{"formula": "rhombohedral Sc3S2", "sg": "R-3m", "xc": "r²SCAN", "compression modulus [GPa]": 88}
{"formula": "tetragonal Nb8Ta", "sg": "I4/mmm", "xc": "PBEsol", "compression modulus [GPa]": 185}